formula, case, method, remark, molecular ΔE_ads (negative for binding) [eV]
amorphous SiO2 with 4.1×10¹⁴ OH/cm², "MoCl5 adsorbed on a full inhibitor layer of tris(dimethylamino)(methyl)silane (bound by SiMe(NMe2)3 + H* → SiC5H15N2* + C2H7N; 1.4 per nm²), less one molecule per cell,, slab cell with a surface area of 1.45 nm²", rev-vdW-DF2//r²SCAN+rVV10, not checked against measurements; one patch of a glass that a learned potential made; the slab has a lower form, -1.12